DFT results

| Crystal | Symmetry | Case | Method | Result |
|---|---|---|---|---|
| CaMg4B | P-3m1 | wavelength: 633, thickness: 10 | PBEsol, for the best-conducting or the mean polarisation | lowest plasmon energy (best-conducting or mean polarization) 11.76 eV |
| BaMg2Sb2 | P-3m1 | temperature: 600, doping: 19 | a relaxation time of 10 fs in r2SCAN with spin-orbit coupling | (S²σ)_max for electron doping (CRTA, τ = 10 fs, T = 600 K) 42.5 μW/(cm K²); power factor S²σ at optimal hole doping at 600 K for a relaxation time of 10 fs 15.7 μW/(cm K²) |
| LiInGeTe4 | Pc | - | r2SCAN+rVV10 | average volume per atom 33.0 Å³/atom |
| CdSnO3 | Pnma | - | a calculation of effective masses (r2SCAN on HSE06's structure, without spin-orbit coupling) | hole effective mass in the lightest direction 1.57 m_e; maximum eigenvalue of the hole effective-mass tensor 4.41 m_e; energy separation between the highest and second-highest valence bands at the VBM k-point 0.21 eV; minimum energy separation to the next conduction band for states near the CBM 3.64 eV; smallest separation ΔE_min to the next band for near-edge hole states 0.00 eV; energy separation between the CBM and the opposite-spin conduction band edge 0.00 eV |
| SbPSO7 | P1 | - | r²SCAN | formation energy from the elements -1.69 eV per atom |
| Na5Co2Al3O10 | R-3m | - | HSE | calculated minimum direct band gap 4.38 eV |
| NbO2Cl | Ama2 | - | r2SCAN+rVV10 | total magnetic moment per atom 0.00 μB/atom |
| Si15N19 | C2/m | - | DD-r2SCANH | bandgap difference (lowest direct − fundamental, DD-r2SCANH) 0.91 eV |